Q: What does HSE06 give for interstitial Hf in Hf2TiS6 (C2/m) (remark: further charges may be stable)?
A: The (+3/+4) thermodynamic transition level above the valence band edge is 1.23 eV, the (+3/+4) thermodynamic transition level below the conduction band edge is 0.08 eV, the (+2/+3) thermodynamic transition level above the valence band edge is 1.26 eV, the (+2/+3) thermodynamic transition level below the conduction band edge is 0.04 eV, the (+1/+2) thermodynamic transition level above the valence band edge is 1.29 eV and the (+1/+2) thermodynamic transition level below the conduction band edge is 0.02 eV.

Q: What does DD-RSH-CAM give for W incorporated on the In sublattice in InP?
A: The (0/+1) thermodynamic transition level above the valence band edge is 1.26 eV and the (0/+1) thermodynamic transition level below the conduction band edge is 0.20 eV.

Q: What does r2SCAN with HSE06 band edges give for In on the Mg site in Mg<sub>2</sub>InPN<sub>4</sub> (Pmn2<sub>1</sub>)?
A: The (0/+1) thermodynamic transition level above the valence band edge is 3.17 eV and the (0/+1) thermodynamic transition level below the conduction band edge is 0.05 eV.

Task: estimate the HSE06 result for Mg vacancy in MgHgTe2 (I-42d) (remark: further charges may be stable).
Answer: (0/+2) thermodynamic transition level above the valence band edge 0.44 eV, (0/+2) thermodynamic transition level below the conduction band edge 1.19 eV, (-2/0) thermodynamic transition level above the valence band edge 0.76 eV and (-2/0) thermodynamic transition level below the conduction band edge 0.87 eV